First-principles data

When a film, in (100) orientation, of AgCu4Al2 (thickness: approx. 8 Å, indexing: ordered cell, substitution: Rh for outermost Ag) is calculated with optB88-vdW, the N(E) within ~0.2 eV of EF is 0.360 states/eV per atom.
We ran HSE06+D3(BJ) on a two-dimensional crystal of Ta2BSe2 (space group #166) (layer number N = 1) and found that its N(E) within ~0.2 eV of EF is 0.258 states/eV per atom.
When the (100) facet of molybdenum diphosphide (space group #36) (4.7 Å thick) is calculated with DFT-PBEsol, the N(E) within ~0.2 eV of EF is 0.618 states/eV per atom.
When the (100) facet of Sr5Ca2 (space group #15) (9.1 Å thick) is calculated with DFT (r2SCAN) (remark: doubtful), the N(E) within ~0.2 eV of EF is 1.432 states/eV per atom.